DFT results

CH3CN adsorbed on the NiSi (010) facet terminated by nickel and silicon (b axis shortest, c axis longest) by rev-vdW-DF2 => shortest bond from adsorbate C to surface Si 1.96 Å, shortest bond from adsorbate N to surface Si 1.75 Å, C-H bond length within the adsorbate 1.10 Å, C-C bond length within the adsorbate 1.50 Å, C-N bond length within the adsorbate 1.28 Å
C adsorbed on the Co/Si-terminated CoSi(100) surface with 12.8 preadsorbed Si atoms per nm², 1.17 nm² cell by rev-vdW-DF2 (remark: the surface itself rearranges) => shortest bond from adsorbate C to surface Si 1.92 Å, shortest bond from adsorbate C to surface Co 2.16 Å
CH3CH2CH2 adsorbed on Si-terminated PtSi(011) (axes b < a < c) by rev-vdW-DF2 => shortest bond from adsorbate C to surface Si 1.89 Å, C-C bond length within the adsorbate 1.53 Å
CH on Si-terminated TaSi2(10-12) by rev-vdW-DF2 => shortest bond from adsorbate C to surface Si 1.83 Å, shortest bond from adsorbate C to surface Ta 2.27 Å, C-H bond length within the adsorbate 1.10 Å
CF3 adsorbed on silicon (100)-(2×1) terminated with one H per dimer atom, coverage 0.85 per nm², intact by r²SCAN+rVV10 (remark: at best metastable, as a reacted form is lower in r2SCAN+rVV10; a bond of the surface opens) => shortest bond from adsorbate C to surface Si 1.96 Å, largest change in C-F bond length on adsorption 0.039 Å
CH3CHCH2 adsorbed on Mo/Si-terminated tetragonal MoSi2(110) by rev-vdW-DF2 => shortest bond from adsorbate C to surface Si 1.95 Å, shortest bond from adsorbate C to surface Mo 2.62 Å, shortest bond from adsorbate H to surface Mo 2.07 Å, longest C-H bond length within the adsorbate 1.16 Å, longest C-C bond length within the adsorbate 1.53 Å
CH2CCH adsorption on Ru/Si-terminated CsCl-type RuSi(110) by rev-vdW-DF2 => shortest bond from adsorbate C to surface Si 1.87 Å, shortest bond from adsorbate C to surface Ru 2.20 Å, C-H bond length within the adsorbate 1.10 Å, longest C-C bond length within the adsorbate 1.46 Å
CH2CHC adsorbate on the silicon-terminated (111) face of TiSi2 in the C54 structure by rev-vdW-DF2 => shortest bond from adsorbate C to surface Si 1.85 Å, shortest bond from adsorbate C to surface Ti 2.25 Å, longest C-C bond length within the adsorbate 1.48 Å, longest C-H bond length within the adsorbate 1.10 Å
Si-terminated IrSi(011) slab (axes b < a < c) carrying adsorbed CH2NH by rev-vdW-DF2 => shortest bond from adsorbate C to surface Si 1.96 Å, shortest bond from adsorbate N to surface Si 1.84 Å, shortest bond from adsorbate N to surface Ir 2.23 Å, C-H bond length within the adsorbate 1.10 Å, C-N bond length within the adsorbate 1.51 Å, N-H bond length within the adsorbate 1.03 Å
CH3CHCH on Si-terminated Mo3Si(110) by rev-vdW-DF2 => shortest bond from adsorbate C to surface Si 1.87 Å, shortest bond from adsorbate C to surface Mo 2.43 Å, C-H bond length within the adsorbate 1.10 Å, longest C-C bond length within the adsorbate 1.50 Å
adsorbed cyclo[CH2CHCHCHCHCH] on the Si-terminated tetragonal WSi2(112) surface by rev-vdW-DF2 => shortest bond from adsorbate C to surface Si 1.96 Å, longest C-C bond length within the adsorbate 1.54 Å
CH2CC* on the Ni-terminated δ-Ni2Si(100) surface (axes b < a < c) by rev-vdW-DF2 => shortest bond from adsorbate C to surface Si 1.81 Å, shortest bond from adsorbate C to surface Ni 1.93 Å, longest C-C bond length within the adsorbate 1.40 Å, longest C-H bond length within the adsorbate 1.10 Å
Si-terminated TiSi(210) (lattice constants b < c < a) with adsorbed CHC by rev-vdW-DF2 => shortest bond from adsorbate C to surface Si 1.78 Å, shortest bond from adsorbate C to surface Ti 2.17 Å, C-C bond length within the adsorbate 1.37 Å, C-H bond length within the adsorbate 1.10 Å
CH2C(O)CHCCH adsorbed on Sc/Si-terminated ScSi(010) (axes c < a < b) by rev-vdW-DF2 => shortest bond from adsorbate C to surface Si 1.96 Å, shortest bond from adsorbate C to surface Sc 2.33 Å, shortest bond from adsorbate O to surface Sc 1.99 Å, longest C-C bond length within the adsorbate 1.45 Å, C-O bond length within the adsorbate 1.33 Å
CH3NCH2 on Si/Ti-terminated Ti5Si3(0001) by rev-vdW-DF2 (remark: the program warned about an electronic state) => shortest bond from adsorbate C to surface Si 2.08 Å, shortest bond from adsorbate C to surface Ti 2.19 Å, shortest bond from adsorbate H to surface Ti 2.04 Å, shortest bond from adsorbate N to surface Ti 2.10 Å, longest C-H bond length within the adsorbate 1.16 Å, longest C-N bond length within the adsorbate 1.47 Å
CHCCHCHC adsorbed on Si-terminated NbSi2(10-12) by rev-vdW-DF2 => shortest bond from adsorbate C to surface Si 1.86 Å, shortest bond from adsorbate C to surface Nb 2.22 Å, longest C-C bond length within the adsorbate 1.51 Å, C-H bond length within the adsorbate 1.10 Å